Computed values

Crystal & Case & Method & Remark & ¹⁷O quadrupole coupling C_Q (eQV_zz/h) [MHz] & Asymmetry parameter of the nuclear quadrupole interaction \\
\hline
amorphous InGaZnO4 generated with a cooling rate of 3 K/ps & O atom (neighbours Ga at 1.82 Å (which has 4 O), Ga at 1.84 Å (4 O), In at 2.23 Å (6 O); 2.35 Å from the defect) at interstitial H (charge -1; as H on metal; nearest metals Ga at 1.6 Å, Zn at 2.0 Å, Ga at 2.7 Å, Ga at 2.8 Å and Zn at 3.0 Å) & HSE06 on r²SCAN geometries & such values missed their lab check; a learned potential made the glass; usually not the lowest form at this charge & 4.55 & 0.59 \\